Compound & Case & Method & Remark & Number of s electrons gained within the atom's sphere on introducing the defect \\
\hline
amorphous InGaZnO4 & Ga atom (with a share of the trapped electrons; neighbours O at 1.87, 1.89 and 1.96 Å; nearest metal In at 2.63 Å; 1.69 Å from the defect) at an O vacancy (charge 0; the missing O was bonded to 2 In and 1 Ga; nearest metals Ga at 1.7 Å, In at 1.9 Å, In at 2.7 Å, In at 3.5 Å and In at 3.6 Å) & DFT-r2SCAN & a learned potential made the glass & 0.09 \\